First-principles data

crystal	space group	functional	result
Au₄Ge	Cmmm	DFT-r2SCAN	avg. Bader vol. (Au) 19.9 Å³; avg. Bader vol. (Ge) 13.0 Å³
La5PtGe2	Pbam	DFT-r2SCAN	avg. Bader vol. (La) 25.8 Å³; avg. Bader vol. (Pt) 36.1 Å³; avg. Bader vol. (Ge) 36.3 Å³
KTi₆S₈	P-3	DFT-r2SCAN	avg. Bader vol. (K) 21.7 Å³; avg. Bader vol. (Ti) 9.5 Å³; avg. Bader vol. (S) 23.5 Å³
Pd₂In₂Sn	Pmmn	DFT-r2SCAN	avg. Bader vol. (Pd) 20.0 Å³; avg. Bader vol. (In) 20.4 Å³; avg. Bader vol. (Sn) 21.0 Å³
SrCaPd₂Zn₂	P-3m1	DFT-r2SCAN	avg. Bader vol. (Sr) 20.2 Å³; avg. Bader vol. (Ca) 13.8 Å³; avg. Bader vol. (Pd) 29.4 Å³; avg. Bader vol. (Zn) 20.7 Å³
SrZn₄	Cmcm	DFT-r2SCAN	avg. Bader vol. (Sr) 19.3 Å³; avg. Bader vol. (Zn) 20.2 Å³
ScInSe₃	Cmc2₁	r2SCAN+rVV10	avg. Bader vol. (Sc) 10.8 Å³; avg. Bader vol. (In) 17.9 Å³; avg. Bader vol. (Se) 33.0 Å³
CuCrTe₄	P2/m	r2SCAN+rVV10	avg. Bader vol. (Cu) 14.4 Å³; avg. Bader vol. (Cr) 12.2 Å³; avg. Bader vol. (Te) 32.6 Å³